crystal	symmetry	system	method	remark	result	measured
SrCa4Ir	C2/c, #15	-	DFT (r2SCAN)	-	magnetization M 0.00 μB/atom	-
C40 TiSi2	P6222, #180	-	DFT (r2SCAN)	-	crystal density 4.12 g/cm³; formation energy with respect to competing phases 39 meV atom⁻¹; cohesive energy (E_coh) 5.17 eV per atom; density of states at the Fermi level 0.39 per eV per atom	TiSi2 (C54, Fddd): density 4.04 g/cm³
Cu3Mo2O9	Pnma, #62	temperature: 300	Boltzmann equation in PET-OMat, on a structure that the potential relaxed and DFT didn't	-	phonon ⟨Γ/ω⟩ at 300 K (MLIP, BTE) 11.00 %	-
Ti3GaN	Pm-3m, #221	-	DFT (r2SCAN)	-	magnetization M 0.00 μB/atom	-
RuC2O2F2	Cmce	-	optB86b-vdW	-	enthalpy of formation -1.02 eV per atom	-
OsB4	P42/nmc, #137	temperature: 300	Boltzmann equation in r²SCAN	-	orientationally averaged κ_lat at 300 K from r2SCAN 76.0 W/m-K; minimum principal component of κ_ph(300 K) from the BTE at the r²SCAN level 73.65 W/m-K; lattice thermal conductivity anisotropy ratio κ_max/κ_min at 300 K (BTE, r2SCAN) 1.05; mean relative phonon linewidth at 300 K (BTE, r2SCAN) 0.36 %; r2SCAN BTE coherent share of κ_lat at 300 K 0.21 %	-
Pb3SbTe2	P-3m1	-	r²SCAN+rVV10	-	cell volume per atom 33.1 Å3/atom	-
Fe3CoSi4	R3, #146	double counting: fixed, bands: r2scan, kelvin: 600	r²SCAN+DMFT at 600 K with a fixed double counting	with mostly assumed scattering	electronic contribution to the thermal conductivity of the paramagnetic phase at 600 K (DMFT) 4.1 W/m-K	-
ordered CaHf0.25Ti0.75SiO5	P-1, #2	-	PBE0	-	frequency of the lowest-lying optic mode at the zone centre 72 1/cm; maximum zone-center phonon frequency with LO-TO splitting 1045 1/cm	-
Ca2GeS4	Pnma, #62	-	r²SCAN+rVV10	-	aa component of the lattice thermal conductivity tensor at 300 K (BTE with r2SCAN force constants) 2.59 W/m-K; r2SCAN lattice thermal conductivity κ_L in the b direction at 300 K from the phonon Boltzmann equation 3.95 W/m-K; κ_L,c(300 K) from DFT (r2SCAN) + phonon BTE 4.98 W/m-K; thermal-conductivity-weighted median phonon mean free path at 300 K from r2SCAN BTE calculations 43.7 nm; isotopically pure average lattice thermal conductivity at 300 K (r2SCAN, BTE) 3.90 W/m-K; relative weight of four-phonon processes in the scattering of heat-conducting phonons at 300 K (r2SCAN Boltzmann transport) 7.9 %	-
TiSn6O8	F-43m, #216	(111)-oriented surface	DFT (r2SCAN)	-	γ_surf 0.42 J/m2	-
Zn2BiSb3	P41, #76	-	r²SCAN+rVV10	with spin-orbit coupling	formation energy with respect to competing phases 55 meV atom⁻¹	-
1T-RhTe2	-	-	optB86b-vdW	-	enthalpy of formation -0.38 eV per atom	-
Cs2GeCl2F2	Pnma, #62	-	r²SCAN+rVV10	-	cell volume per atom 29.6 Å3/atom	-
Mg6MnO8	Fm-3m, #225	-	hybrid DFT (HSE06)	-	cell volume per atom 9.7 Å3/atom	-
CaBi4Nb2O11Te	Pmc21, #26	(100)-oriented surface	DFT (r2SCAN)	-	ionisation energy 5.43 eV	-
CdZnTeS	R3m	-	hybrid DFT (HSE06)	-	computed E_g (direct) 1.47 eV; crystal density 5.16 g/cm³; formation energy with respect to competing phases 76 meV atom⁻¹	-
Sc3ZnO	Pm-3m, #221	spin-orbit: if heavy	r²SCAN with the coupling to phonons	-	γ (r2SCAN, with SOC correction if any) 5.99 mJ/(mol K²)	-
ordered CdSb0.5As0.5	Pca21, #29	-	r²SCAN+rVV10	-	shear modulus μ 23 GPa; Young's modulus E 62 GPa	-
La2Pd15Au2	R-3m, #166	-	DFT (r2SCAN)	-	crystal density 11.41 g/cm³; formation energy with respect to competing phases 24 meV atom⁻¹; cohesive energy (E_coh) 4.39 eV per atom; density of states at the Fermi level 1.04 per eV per atom	-
AuGaSe2	Ibam, #72	-	r²SCAN+rVV10	-	shear modulus μ 17 GPa; Young's modulus E 44 GPa	-
PbLuMn2Te8	P4mm, #99	-	r²SCAN+rVV10	-	cell volume per atom 31.2 Å3/atom	-
SrZrN2	R-3m	temperature: 300, bands: hse06, carriers: electrons, doping: 19	strained cells' stresses (r²SCAN)	-	longitudinal modulus C_L as entered in AMSET 318 GPa	-
Hf3ZrC4	Pm-3m	-	DFT (r2SCAN)	-	cell volume per atom 12.6 Å3/atom	-